LAK on r2SCAN geometries predicts that an O atom (bonded to 3 Ga; 3.75 Å from the defect) at interstitial H (charge -1; as a hydroxyl; nearest metals Zn at 2.4 Å, In at 2.6 Å, In at 3.0 Å, Ga at 3.2 Å and Ga at 3.2 Å) in InGaZnO4 in a low-density amorphous state at 5.24 g/cm³ (remark: such values missed their lab check; a learned potential made the glass; metals trap two of the electrons, and in HSE06 such forms are almost never as stable as charge +1; includes a lasting rearrangement of the glass) has a C_Q(¹⁷O) of 6.15 MHz.
LAK on r2SCAN geometries predicts that an O atom (bonded to 3 In and 1 Zn; 2.95 Å from the defect) at an O vacancy (charge 0; the missing O was bonded to 1 In and 3 Zn; nearest metals In at 1.5 Å, Zn at 1.8 Å, Zn at 1.9 Å, Zn at 2.6 Å and Zn at 3.0 Å) in amorphous indium gallium zinc oxide with an atomic ratio of In:Ga:Zn = 5:1:6 (remark: such values missed their lab check; a learned potential made the glass) has a C_Q(¹⁷O) of 2.77 MHz.
HSE06 on r2SCAN geometries gives an O atom (bonded to 2 Ga and 1 Zn; 3.37 Å from the defect) at interstitial H (charge +1; as a hydroxyl; nearest metals Ga at 2.5 Å, Ga at 2.5 Å, In at 2.6 Å, Ga at 2.9 Å and Ga at 3.3 Å) in amorphous indium gallium zinc oxide with an atomic ratio of In:Ga:Zn = 1:2:1 (remark: such values missed their lab check; a learned potential made the glass) a C_Q(¹⁷O) of -3.98 MHz.
r2SCAN meta-GGA gives an O atom (bonded to 4 Zn at 1.91 to 2.07 Å) in indium zinc oxide (amorphous, 1 In per 3 Zn) (defect-free quenched configuration #3) (remark: such values missed their lab check; a learned potential made the glass) a C_Q(¹⁷O) of 1.54 MHz and an EFG tensor asymmetry of 0.64.